{"formula": "ordered In0.25Ga0.75P0.875As0.125", "sg": "Cm", "case": "neutral vacant In site (VIn) (next to 4 P), vs. pure elements, 32 atoms/cell", "xc": "MACE-MPA-0+D3(BJ) (machine-learned potential)", "E_f [eV]": 2.50}
{"formula": "Sc2Rh5ZnB2", "sg": "P4/mbm", "case": "neutral Rh on the Zn site (RhZn), vs. pure elements, 40 atoms/cell", "xc": "DFT-HSE06", "remark": "doubtful: it includes the strain energy of another functional's geometry", "E_f [eV]": 2.07}